Simulation summary

Calculations on the second transition state in the aqueous cleavage of the In-O bond of In(OH)2(H2O)-OSn(OH)3 (a cluster model of an oxide of In, Ga, Zn or Sn, such as IGZO or ITO) by HCl (3 further explicit waters, etchant at 1 mol/L, its parts already together, a path on which the metal first binds the new group; at this point: In-O breaks) with B3LYP-D4/C-PCM yield a In-O distance (bond to the leaving group) of 3.023 Å and a magnitude of the imaginary frequency of 84 cm-1.
Calculations on an In atom (bonded to 5 O; 2.83 Å from the defect) at an O vacancy (charge 0; the missing O was bonded to 3 In and 1 Zn; nearest metals In at 2.0 Å, In at 2.4 Å, Zn at 2.6 Å, In at 2.8 Å and Zn at 3.4 Å) in amorphous oxide of In and Zn in the atomic ratio 1:1 with r²SCAN (remark: not checked against measurements; a learned potential made the glass; with the core hole its sign may differ) yield an initial-state In 1s binding-energy shift (relative to its element's mean in the defect-free film) of 0.23 eV and an initial-state In 1s binding-energy shift (relative to the same atom without the defect) of -0.12 eV.
Calculations on the (101) symmetric tilt grain boundary about the [010] axis in θ-CuAl2, with Ag replacing Cu (solute coverage of 1.08 nm⁻²) with RPBE (remark: not checked against measurements; a lower structure of the clean boundary exists) yield a segregation energy from the same sort of site in bulk CuAl2 (negative if bound) (most stable site) of -0.19 eV.
With RPBE at r2SCAN's lattice, we obtain for an As antisite on the Ga site neighboring a C-on-As substitution in zincblende GaAs (charge -1, C3v symmetry, local vibrational mode: the highest of 2, 2-fold degenerate) (remark: the cell may be too small) a harmonic wavenumber (64-site cell, one k-point) of 529 cm-1.
With HSE06 on r2SCAN geometries, we obtain for an O atom (bonded to 4 Zn; 3.04 Å from the defect) at interstitial H (charge -1; as H on metal; nearest metals Zn at 1.6 Å, Zn at 1.7 Å, Ga at 2.7 Å, In at 2.9 Å and In at 3.3 Å) in a-InGaZnO4 model prepared by cooling at 3 K/ps (remark: such values missed their lab check; a learned potential made the glass; usually not the lowest form at this charge) a quadrupole coupling C_Q of ¹⁷O of 1.16 MHz.
Calculations on gaseous Se(SiH3) (name: (silyl)selenium) with r2SCAN-D4//ωB97X-D3(BJ) (remark: not checked against measurements) yield a vertical ionization energy of 9.26 eV, an adiabatic ionization energy of 9.12 eV, a vertical electron affinity of 2.46 eV, an adiabatic electron affinity of 2.65 eV and an anion vertical detachment energy of 2.79 eV.
Calculations on an O atom (bonded to 3 Ga; 2.38 Å from the defect) at interstitial H (charge -1; as a hydroxyl; nearest metals Ga at 2.4 Å, Ga at 2.4 Å, Ga at 2.8 Å, Ga at 3.0 Å and Ga at 3.3 Å) in amorphous Ga2O3 with LAK on r2SCAN geometries (remark: such values missed their lab check; a learned potential made the glass; metals trap two of the electrons, and in HSE06 such forms are almost never as stable as charge +1; includes a lasting rearrangement of the glass) yield a quadrupole coupling C_Q of ¹⁷O of 5.19 MHz.
Calculations on a freestanding (101)-oriented HfO2 thin film 6 cation layers thick, cut from the ferroelectric orthorhombic Pca2_1 phase (bare slab, polar direction along c) with r2SCAN+rVV10 (remark: not checked against measurements; it may have no barrier to the lower form; only metastable) yield an effective coordination number in cation layer 1 (counted from the polarization's positive face) of 4.6, an effective coordination number in cation layer 2 (counted from the polarization's positive face) of 6.6, an effective coordination number in cation layer 3 (counted from the polarization's positive face) of 6.6, an effective coordination number in cation layer 4 (counted from the polarization's positive face) of 6.8, an effective coordination number in cation layer 5 (counted from the polarization's positive face) of 6.2 and an effective coordination number in cation layer 6 (counted from the polarization's positive face) of 4.9.
Calculations on the reaction Ru(dmbd)(CO)3 → Ru(dmbd)(CO)2* + CO* (Ru(dmbd)(CO)3 = tricarbonyl(2,3-dimethylbutadiene)ruthenium) on clean TiSi2(001) with the C54 structure (1.57 nm² of surface per supercell) with r2SCAN+rVV10 (remark: not checked against measurements; other bonds change too; the slab has a lower form) yield a reaction energy (from the separated reactants to the adsorbed products) of -3.26 eV.
With r2SCAN-D4//PBE0-D3(BJ), we obtain for the gas-phase reaction SiH2Cl2 + HF → SiH2FCl + HCl (remark: not checked against measurements; the barrier from the reactants' complex may be much higher) an activation enthalpy at 298 K (one step, from separated reactants) of 88.4 kJ/mol.
With HSE06 (partly with r2SCAN force constants) + T-matrix and Boltzmann transport, we obtain for a Zr substitutional in C (space group Fd-3m, cubic) (neutral, defect concentration 1 × 10²⁰ cm⁻³) (remark: the same calculation in r2SCAN missed its lab check; from a small supercell, whose images affect the defect strongly) a lattice thermal conductivity at 200 K of 733 W/(m K), a lattice thermal conductivity at 400 K of 414 W/(m K) and a lattice thermal conductivity at 600 K of 376 W/(m K).
Calculations on one CH4 molecule in porous OSG (SiCOH) with CH3/Si = 2/3 (Si27C18O45H54 cell) (at one cell's lowest site, centred 2.9 Å from the nearest atom of the undisturbed glass, closest contacts H to H 2.53 Å and H to H 2.57 Å) with r2SCAN+rVV10 (remark: not checked against measurements; the glass is a bond-switching model) yield a solution energy (from the free gas, negative if bound) of -0.27 eV and a zero-point correction to the solution energy of 0.04 eV.
Calculations on the CsCl-type NiAl(110) / about 10 Å of melt-quenched Ti3SiN4 / CsCl-type NiAl(110) junction (lowest-energy of 3 small samples, layers listed bottom to top, close-packed rows parallel) with r²SCAN (remark: a learned potential made the glass) yield a net Bader charge per area of the lower NiAl of 4.1 e/nm², a net Bader charge per area of the Ti3SiN4 of -5.4 e/nm² and a net Bader charge per area of the upper NiAl of 1.3 e/nm².
Calculations on the decomposition of surface-bound CH3CH2C(O)CHCHCCH to surface-bound CH3CHC(O)CHCHCCH and hydrogen adatom on Mo(110) with r2SCAN+rVV10//rev-vdW-DF2 (remark: the same calculation in rev-vdW-DF2 missed its lab check) yield an activation barrier from the adsorbed reactant of 0.48 eV and an energy of the transition state relative to the gas-phase reactant of -6.30 eV.
With HSE06 on r2SCAN+rVV10 geometries, we obtain for a 5-layer stack of MoS2 in AbA BaB CbC BaB AbA stacking (stacking notation starts at the bottom, capitals mark anions) (remark: not checked against measurements) a conduction band minimum relative to the vacuum above (at K) of -4.270 eV, a share of the conduction band minimum on layer 1 from the bottom of 0.00 %, a share of the conduction band minimum on layer 2 from the bottom of 0.00 %, a share of the conduction band minimum on layer 3 from the bottom of 100 %, a share of the conduction band minimum on layer 4 from the bottom of 0.00 % and a share of the conduction band minimum on layer 5 from the bottom of 0.00 %.
With HISS, we obtain for complex of one oxygen vacancy and 2 hydrogen atoms near the a-HfO2/a-InGaZn4O7 interface (d_int = 1.8 Å (in a-HfO2, from interface #1)) (remark: one site in one model; the defect moves or rebonds away from this site; a lower structure may be missing; the passivant doesn't stay bonded at the defect; not checked against measurements) a passivation reaction energy (negative if exothermic) exchanging atoms with H2 molecules (Fermi level at mid-gap of amorphous InGaZn4O7) of -3.39 eV.
With r²SCAN, we obtain for wurtzite GaN with Ca on 4.17% of the cation sites and Nb on 2.08% of the cation sites (stress-free, one quasi-random Ga45Ca2NbN48 cell, uniform polarization reversal through the layered hexagonal structure) (remark: not checked against measurements) a switching barrier of 431.2 meV per formula unit, an energy of the reversed state relative to the start, with the dopants left in place of 0.7 meV per formula unit and a spontaneous polarization (half the charge switched along c) of 130.3 μC/cm².
Calculations on the band of the O-H stretch of hydrogen-bonded OH bonded to Si (the higher in wavenumber of 2 such; one mode per cell) at the reacting site after the step O-H* + HfCp(NMe2)3 → O-Hf(C5H5)(NMe2)2* + HNMe2 on α-cristobalite SiO2(101) with 4.9 single silanols per nm² (1.6 nm² cell) with r2SCAN+rVV10 (remark: not checked against measurements; the product may have lower forms) yield an infrared intensity (per cell, field normal to the surface) of 17 km/mol.
With r2SCAN-D4//ωB97X-D3(BJ), we obtain for gaseous GaMe2(OH) (name: hydroxodimethylgallium) (remark: not checked against measurements; the ion is at best metastable) an adiabatic electron affinity of 0.03 eV and an anion vertical detachment energy of 0.85 eV.
With LAK + Boltzmann transport with a constant mean free path, we obtain for ZrGeSb (space group P4/nmm, tetragonal) (r2SCAN-optimized geometry) (remark: the same calculation in r2SCAN missed its lab check; a component's sign depends on the scattering that is assumed; so anisotropic that a polycrystal's value can lie far from the mean) an ordinary weak-field Hall coefficient at 295 K (negative if electron-like) (field along a) of 3.41 ×10⁻¹⁰ m³/C, an ordinary weak-field Hall coefficient at 295 K (negative if electron-like) (field along c) of 3.93 ×10⁻¹⁰ m³/C and an ordinary weak-field Hall coefficient at 295 K (negative if electron-like) (averaged over directions) of 3.58 ×10⁻¹⁰ m³/C.
Calculations on L12 ZrAl3 with r2SCAN + spin-orbit coupling (remark: not checked against measurements) yield a Fermi surface area summed over both spins of 31.4 Å⁻², a mean Fermi velocity of 9.20 ×10⁵ m/s and a density of states at the Fermi level of 0.402 states/(eV atom).
Calculations on Gd-doped polar orthorhombic Hf0.5Zr0.5O2 (Pca2₁) with Gd on 6.25% of cation sites and charge-compensating vacancies on 1.56% of O sites ((111) film with ε_xx = ε_yy = 0% in the film plane, one quasirandom Hf15Zr15Gd2O63 supercell, monodomain, index 1 for the long axis, index 3 for the polarization direction relative to fluorite) with DFT-LDA (remark: not checked against measurements) yield an elastic constant C44 of 85 GPa, an elastic constant C55 of 84 GPa and an elastic constant C66 of 120 GPa.
With HSE, we obtain for cubic NbSrO3 (r2SCAN-optimized geometry) a ballistic conductance per area (across the (001) plane) of 0.451 ×10¹⁵ S/m², a ballistic conductance per area (across the (110) plane) of 0.515 ×10¹⁵ S/m² and a ballistic conductance per area (across the (111) plane) of 0.531 ×10¹⁵ S/m².
With LAK on r2SCAN geometries, we obtain for an O atom (bonded to 1 In and 3 Zn; 2.88 Å from the defect) at an O vacancy (charge +2; the missing O was bonded to 2 In and 1 Zn; nearest metals Zn at 2.1 Å, In at 2.2 Å, In at 2.3 Å, In at 3.3 Å and Zn at 3.5 Å) in amorphous In-Ga-Zn oxide (In:Ga:Zn = 2:1:3) (remark: such values missed their lab check; a learned potential made the glass; the sign means little, as η is near 1) a quadrupole coupling C_Q of ¹⁷O of 2.36 MHz.
Calculations on the reaction H2* → 2 H* on Ni/Si-terminated NiSi(111) precovered with 10.4 Si per nm² (slab area 1.16 × 10⁻¹⁴ cm² per cell) with r2SCAN+rVV10//rev-vdW-DF2 (remark: the same calculation in rev-vdW-DF2 missed its lab check on clean surfaces' barriers) yield an activation barrier from the adsorbed reactant of 0.25 eV, a reverse activation barrier from the separately adsorbed products of 1.94 eV, an energy of the transition state relative to the gas-phase reactant of 0.18 eV and an energy of the transition state less that on the clean surface, both relative to the gas of 0.15 eV.
Calculations on an O atom (bonded to 4 In; 3.54 Å from the defect) at an O vacancy holding one H (charge +1; as H on metal; the missing O was bonded to 4 In; nearest metals In at 1.8 Å, In at 2.6 Å, In at 2.6 Å, In at 3.6 Å and In at 3.6 Å) in amorphous In2O3 with r²SCAN (remark: not checked against measurements; a learned potential made the glass; includes a lasting rearrangement of the glass; without the cell's charged background, about 0.2 eV higher per unit of positive charge; with the core hole its sign may differ) yield an initial-state O 1s binding-energy shift (relative to its element's mean in the defect-free film) of -0.07 eV and an initial-state O 1s binding-energy shift (relative to the same atom without the defect) of 0.13 eV.
Calculations on SiCl3N(CH3)2(ads) → N(CH3)2(ads) + SiCl3(ads) on RhSi(011) with Si termination, MnP structure type, axes b < a < c with optB88-vdW//rev-vdW-DF2 (remark: the same calculation in rev-vdW-DF2 missed its lab check; further bonds break past the saddle) yield an activation barrier from the adsorbed reactant of 0.50 eV and an energy of the transition state relative to the gas-phase reactant of -0.61 eV.
With r2SCAN+rVV10, we obtain for the perovskite modification of SrTiO3 (epitaxial (111) film fully strained on CaRuO3, P-1 phase) (remark: not checked against measurements) an effective coordination number of Ti of 6, a largest displacement of Ti from its ideal site of 0.00 Å and a largest displacement of O from its ideal site of 0.19 Å.
With r2SCAN with semicore states, we obtain for an In atom (bonded to 6 O at 2.08 to 2.54 Å) in amorphous oxide with a metal composition of In:Ga:Zn = 3:1:1 (pristine, quenched model 3) (remark: such values missed their lab check, which had only other elements; a learned potential made the glass) a quadrupole coupling C_Q of ¹¹⁵In of -213 MHz.
With PBEsol (partly with r2SCAN force constants) + T-matrix, we obtain for Ni at an interstitial site in diamond cubic Si (charge state q = 0) (remark: not checked against measurements; rough, as an atom is too loosely held to be harmonic) a resonant phonon-scattering frequency of 1.6 THz.
Calculations on a substitutional Sn impurity at a lattice site 3.0 Å beneath the (10-10) surface of Ru with rev-vdW-DF2 (remark: this method missed its lab check on pure metals) yield a substitution energy (Sn taken from solid α-Sn, Ru returned to solid Ru) of 1.00 eV and a segregation energy (from the like site 4.6 Å deep, negative if this site is favored) of 0.16 eV.
With PBE0-D3(BJ), we obtain for the gas-phase reaction IrCp(chd) + NH3 → Ir(NH2)(chd) + CpH (chd: 1,3-cyclohexadiene) a magnitude of the transition state's imaginary frequency of 1218 cm-1, a N-H distance in the transition state (breaking bond) of 1.383 Å, a Ir-C distance in the transition state (breaking bond) of 3.060 Å, a C-H distance in the transition state (forming bond) of 1.323 Å and a Ir-N distance in the transition state (forming bond) of 2.037 Å.